Calculated properties

Task: estimate the PBE result for Cs4NiAg2O2 [P42/mmc].
Answer: net magnetic moment μ 0.22 μ_B/atom

Task: estimate the r²SCAN result for Lu4W3Mo3O24 [C2].
Answer: net magnetic moment μ 0.00 μ_B/atom

Task: estimate the r²SCAN result for Ca2Ir2Si [Immm].
Answer: incompressibility 105 GPa

Task: estimate the HSE06 result for Mg3Zn3N4 [Pa-3].
Answer: computed direct gap E_g^dir 1.97 eV and crystal density 4.59 g/cm3

Q: What does r2SCAN+U give for MnSnO4 [P21212]?
A: The net magnetic moment μ is 0.00 μ_B/atom.

Q: What does HSE06 give for NaCu2VSe4 [P1]?
A: The computed direct gap E_g^dir is 1.60 eV.

Q: What does PBE give for PdPt4Ga3 [Pbam]?
A: The enthalpy of formation is -0.57 eV/atom.

Q: What does PBE give for YMgTl [P-62m]?
A: The incompressibility is 54 GPa.

Q: What does r²SCAN give for antiperovskite Mn3RhN [Pm-3m]?
A: The crystal density is 7.73 g/cm3, the ΔE vs. competing phases is -28 meV per atom, the cohesive energy per atom is 4.50 eV/atom and the DOS at the Fermi level is 0.39 per eV per atom.

Task: estimate the r2SCAN+rVV10 result for Cs2BiCrS4 [R-3m].
Answer: V/N 26.2 Å³ per atom

Q: What does r²SCAN give for ScRuPtAl [F-43m]?
A: The elastic shear modulus is 102 GPa and the E is 260 GPa.

Q: What does r²SCAN give for copper hydroxyfluoride (Cu(OH)F) [P21]?
A: The enthalpy of formation is -1.28 eV/atom.

Q: What does r2SCAN+rVV10 give for CaPb2Sb2 [R-3m]?
A: The enthalpy of formation is -0.50 eV/atom.

Q: What does r2SCAN0 give for RaSr2Cl6 [Immm]?
A: The net magnetic moment μ is 0.00 μ_B/atom.

Task: estimate the r2SCAN+rVV10 result for (NH4)2V2HCl5 [Pm].
Answer: enthalpy of formation -0.91 eV/atom

Task: estimate the r²SCAN result for NpRhIrGaSi [P4/nmm].
Answer: max. atomic moment 3.58 μ_B, saturation magnetization 0.00 T, abs((N_↑ − N_↓)/(N_↑ + N_↓)) at E_F 0.0 % and E(lowest non-FM order) − E(FM) -13 meV per magnetic atom

Task: estimate the r²SCAN result for FeTlAs [P4/mmm].
Answer: max. atomic moment 2.89 μ_B, saturation magnetization 0.00 T, abs((N_↑ − N_↓)/(N_↑ + N_↓)) at E_F 0.0 % and E(lowest non-FM order) − E(FM) -182 meV per magnetic atom

Task: estimate the PBE result for LaCrSe3 [Pnma].
Answer: net magnetic moment μ 0.00 μ_B/atom

Task: estimate the r2SCAN+rVV10 result for KTiTe [P4/nmm].
Answer: enthalpy of formation -0.69 eV/atom

Q: What does r2SCANh give for Ac4BiO4Br [C2/m]?
A: The computed E_g is 0.36 eV.

Q: What does r²SCAN give for LuSbO4 [I41md]?
A: The computed E_g is 1.47 eV.

Q: What does r2SCAN+U give for Zr2V3F15 [P2/m]?
A: The crystal density is 3.01 g/cm3 and the ΔE vs. competing phases is 65 meV per atom.

Q: What does r2SCAN+rVV10 give for Th2NF5 [I41/amd]?
A: The net magnetic moment μ is 0.00 μ_B/atom.

Q: What does PBE give for LiYPtGe [F-43m]?
A: The crystal density is 8.01 g/cm3, the cohesive energy per atom is 4.45 eV/atom and the DOS at the Fermi level is 0.49 per eV per atom.